First-principles data

MACE-MPA-0 (machine-learned potential) predicts that V2Au (space group C2/m) has a Voigt–Reuss–Hill shear modulus of 49.31 GPa, an E$_{VRH}$ of 132.9 GPa, a Hill-averaged Poisson ratio of 0.348, a polycrystalline P-wave velocity of 4.322 km/s, a transverse elastic wave velocity in the polycrystal of 2.088 km/s and a Debye temperature from elastic constants of 285.7 K.